a-Al2O3 (7.2 OH/nm²), reaction [C6H6N]* + Ru(tmm)(CO)3 → [C6H6N]Ru(tmm)(CO)2* + CO (Ru(tmm)(CO)3 = tricarbonyl(trimethylenemethane)ruthenium) at a full inhibitor layer of aniline (bound by aniline + OH* → C6H6N* + H2O; 4.5 per nm²), at a gas pressure of 10 Pa, in a 1.11 nm² simulation cell by transition-state theory on ωB97M-V//r2SCAN+rVV10 (remark: not checked against measurements; from a constrained structure, not a true saddle; one patch of a glass that a learned potential made; the final products' energy is unknown; the slab has a lower form; with estimated vibrations) -> log₁₀ of the net reaction rate per surface site (s⁻¹) at 150 °C, side reactions ignored -80.4, log₁₀ of the net reaction rate per surface site (s⁻¹) at 250 °C, side reactions ignored -65.4, log₁₀ of the net reaction rate per surface site (s⁻¹) at 350 °C, side reactions ignored -55.2
gas-phase dissociative ionization e⁻ + TiMeF → TiMe⁺ + F + 2 e⁻ by CCSD(T)//ωB97X-D3(BJ) (remark: not checked against measurements) -> reaction threshold energy from thermochemistry at 0 K 12.94 eV
bare m-WO3(001) surface, ordered monolayer of the sulfonic acid C4H10O3S (R-SO3H → RSO3* + H*, R = butyl, H* on a surface anion) by rev-vdW-DF2 (remark: not checked against measurements; a small difference, which magnifies errors; at one density or more, protons moved, so the layer isn't quite the equation's product) -> reaction energy ΔE_r per molecule inserted into the monolayer (from 1.84 to 3.69 molecules/nm², negative if downhill) -1.5 eV
Y3Al5O12 garnet, Na_Y by hybrid DFT (HSE06) (remark: this charge state isn't settled) -> d_min(Na–O), q = +2 2.35 Å, displacement of Na from the lattice site in charge state +2 0.24 Å, d_min(Na–O), q = +1 2.29 Å, displacement of Na from the lattice site in charge state +1 0.25 Å, d_min(Na–O), q = -1 2.34 Å, displacement of Na from the lattice site in charge state -1 0.10 Å
a free-standing (001) film of 8 cation layers cut from tetragonal (P42/nmc) ZrO2, indexed on a 3.6 × 3.6 × 5.2 Å cell, with 2 H2O taken up on each face per 26 Å² cell by r2SCAN+rVV10 (remark: not checked against measurements; it may have no barrier to the lower form; only metastable) -> relative energy (references: bulk monoclinic P21/c and free H2O, 0 K) 101.1 meV per cation, energy relative to the most stable structure found for this film 87 meV per cation
dissociative electron ionisation of an isolated CCl2BrI molecule into CCl2Br⁺, atomic iodine and 2 outgoing electrons by ωB97M-V//ωB97X-D3(BJ) -> reaction threshold energy from thermochemistry at 0 K 9.48 eV
homogeneous gas-phase silylation step MoF5 + SiH4 → Mo(SiH3)F4 + HF by PW6B95-D3(BJ)//ωB97X-D3(BJ) (remark: not checked against measurements) -> Δ‡H at 298 K (doublet PES, referenced to separated reactants) 129.5 kJ/mol
defect complex of an oxygen vacancy and an added fluorine atom near the a-Al2O3/a-In3GaZn2O8 heterointerface, a-In3GaZn2O8 side of interface 2, d = 6.7 Å by hybrid DFT (HSE06) (remark: one site in one model; the defect moves or rebonds away from this site; a lower structure may be missing; not checked against measurements) -> binding energy (positive if bound) relative to interstitial F 5.9 Å into the amorphous In3GaZn2O8, Fermi level at the VBM of amorphous In3GaZn2O8 -0.32 eV, E_b(F) referenced to F interstitial 5.9 Å inside a-In3GaZn2O8, bound > 0, E_F = midgap of a-In3GaZn2O8 -0.32 eV, F binding energy relative to interstitial F 5.9 Å into a-In3GaZn2O8, positive if bound, E_F at the CBM of a-In3GaZn2O8 -0.32 eV
the reaction SiHN(CH3)2* → N(CH3)2* + SiH* on Si-terminated IrSi(011) (axes b < a < c) by RPBE//rev-vdW-DF2 -> forward activation barrier from the adsorbed reactant 0.58 eV
GaAs [F-43m, No. 216], Cu_i at the As-terminated core of the 30° Shockley partial, Burgers vector 1/6⟨112⟩, line along ⟨110⟩, glide plane (111), core structure: glide set, with its core atoms paired along the line, one defect per 16.0 Å of line by DFT (r2SCAN) (remark: this method missed its lab check in Si; includes the potential of a charged line, which depends on the cell) -> defect–dislocation interaction energy at E_F = E_g/2 above the VBM, attraction counted as positive, charge -1 at the core and +1 in bulk 1.32 eV
bixbyite In2O3, V_O, charge 0, atom: O with 4 In at 2.12 to 2.25 Å, 2.7 Å from the defect by DFT (r2SCAN) (remark: this charge is never the stable one in HSE06; the vacancy's electrons may be shared out unevenly) -> O Bader charge q (ground state) -1.27 e, shift in the QTAIM atomic charge of O from its value in the defect-free crystal 0.02 e
Ta2Se [P4/nmm, No. 129], r2SCAN-optimized geometry by LAK + Boltzmann transport with a constant relaxation time (remark: the same calculation in r2SCAN missed its lab check on Hall coefficients for a constant mean free path; without dispersion, so weakly bound layers or chains may lie too far apart; the mean Hall coefficient's sign depends on the scattering that is assumed; so anisotropic that a polycrystal's value can lie far from the mean) -> low-field ordinary Hall constant at 295 K for a field applied along the a direction (positive if hole-like) 0.462 ×10⁻¹⁰ m³/C, ordinary weak-field Hall coefficient at 295 K with the field along the c axis (negative for electron-like carriers) 4.89 ×10⁻¹⁰ m³/C, direction-averaged initial slope dρ_H/dB of the ordinary Hall resistivity at 295 K (negative if electron-like) 1.94 ×10⁻¹⁰ m³/C
LaF3(0001), reaction La* + 3 F* + 2 CH3OH(g) → La vacancy + LaF(OCH3)2(g) + 2 HF(g) at a top La atom (originally bonded to 9 F), 1.33 nm² slab cell by rev-vdW-DF2//r2SCAN+rVV10 (remark: r2SCAN+rVV10 missed its lab check on which materials etch) -> ΔE_overall per atom removed 6.55 eV
a-HfO2 (6.7 OH/nm²), Zr atom (bonded to 3 N and 5 C, and to O of the surface) of intact adsorbed ZrCp(NMe2)3, adsorbed at a surface density of 0.84 × 10¹⁴ per cm² by r2SCAN ΔSCF on r2SCAN+rVV10 geometries (remark: its lab check passed, but had no case like this; one small patch, and a learned potential made the glass; its calibration, in a metal, may not carry over; a bond of the surface opens; less sure for a transition metal in a compound) -> Zr 3d5/2 BE (vs. E_vac of the adsorbate-free surface, one-point calibration to experiment) 185.30 eV
L12 Al3Sc [Pm-3m], Ti on Sc's site by DFT (PBEsol) (remark: not checked against measurements) -> defect relaxation volume -6.6 Å³, slope of the defect formation energy versus biaxial strain in the (001) plane (tensile positive) 59 meV/%, formation energy change per unit tensile strain under [100] uniaxial stress 24 meV/%
gas-phase reaction Al(N(CH3)2)3 → Al(N(CH3)2) + CH3N(CH3)N(CH3)CH3 by CCSD(T)//PBE0-D3(BJ) (remark: not checked against measurements) -> ΔH_r(T = 298 K) 355.4 kJ/mol
bare TiN(100) versus amorphous SiO2 with 4.1 OH per nm², initial uptake of WCl5 after the inhibitor acetylacetone (enol) (100 Pa; a full layer wherever it stays), precursor pressure of 10 Pa by transition-state theory on rev-vdW-DF2//r2SCAN+rVV10 (no better than guessing on published processes) (remark: this method missed its lab check on sticking probabilities; first steps on ideal surfaces, not a film's selectivity; one patch of a glass that a learned potential made; the limits are for a further step that takes 1 s or no time; the slab has a lower form; this approach missed its lab check on selectivity) -> lower limit of the base-10 logarithm of the rate of uptake on TiN(100) relative to that on SiO2 at 250 °C -14.5, lower limit of the base-10 logarithm of the rate of uptake on TiN(100) relative to that on SiO2 at 400 °C -11.8, lower limit of the base-10 logarithm of the rate of uptake on TiN(100) relative to that on SiO2 at 550 °C -11.3, upper limit of the common logarithm of the ratio of the uptake rate on the (100) surface of TiN to that on SiO2 at 250 °C -9.7, upper limit of the common logarithm of the ratio of the uptake rate on the (100) surface of TiN to that on SiO2 at 400 °C -8.0, upper limit of the common logarithm of the ratio of the uptake rate on the (100) surface of TiN to that on SiO2 at 550 °C -7.0
the gas-phase dissociation H2CN⁺ (rearranged) → HCN⁺ + H, parent molecule: methaniminyl radical by ωB97M-V//ωB97X-D3(BJ) (remark: not checked against measurements) -> D(0 K) 7.13 eV
interstitial Mo in amorphous TiB2, initially placed in the largest voids and relaxed, averaged over sites by RPBE on r2SCAN geometries (remark: the same calculation in r2SCAN missed its lab check; a learned potential made the glass; the glass settled further at some sites; single hops understate the barrier to diffusion) -> minimum migration energy for one hop 2.40 eV, formation energy of the saddle-point configuration of the lowest-barrier hop, with μ_Mo = E(bulk Mo) 1.73 eV
amorphous multicomponent oxide with In, Ga and Zn cations in a mole ratio of 5:1:3, O atom (bonded to 2 In and 2 Zn; 3.24 Å from the defect) at an O vacancy (charge 0; the missing O was bonded to 2 In and 1 Zn; nearest metals In at 1.4 Å, In at 2.1 Å, Zn at 2.2 Å, In at 3.2 Å and Zn at 3.3 Å) by HSE06 on r2SCAN geometries (remark: such values missed their lab check; a learned potential made the glass) -> ¹⁷O quadrupole coupling constant (C_Q) 5.55 MHz
amorphous multicomponent oxide with In, Ga and Zn cations in a mole ratio of 1:2:1, Ga atom (bonded to 5 O; 3.98 Å from the defect) at an O vacancy (charge +2; the missing O was bonded to 3 Ga; nearest metals Ga at 2.0 Å, Ga at 2.1 Å, Ga at 2.2 Å, Zn at 2.7 Å and Zn at 3.1 Å) by DFT (r2SCAN) (remark: such values missed their lab check; a learned potential made the glass; the sign means little, as η is near 1) -> ⁷¹Ga C_Q 19.3 MHz, η_Q 0.90
α-quartz SiO2, N_O–Mg_Si, charge -1, spin 1, about C1 symmetry, nucleus: O with 2 Si at 1.60 to 1.62 Å, 2.69 Å from the atom with the most spin by hybrid DFT (HSE06) -> local p-channel spin population (PAW-sphere projection) 0.029 electrons
ZrO2 in the tetragonal P42/nmc structure with Ga replacing 6.25% of the cations, charge-balanced by vacancies on 1.56% of the O sites, epitaxial constraint: polar phase (111), biaxial strain +1%, orientation of lowest energy for this phase, 1 SQS, Zr30Ga2O63 by DFT (LDA) (remark: not checked against measurements) -> smallest pseudocubic lattice constant 5.038 Å, intermediate pseudocubic lattice constant 5.048 Å, longest cell edge in the pseudocubic setting 5.143 Å
gaseous Hf(CH2Ph)Cl3⁺, doublet, rearranged, cation of: (benzyl)trichlorohafnium by ωB97X-D3(BJ) -> zero-point vibrational energy 3.326 eV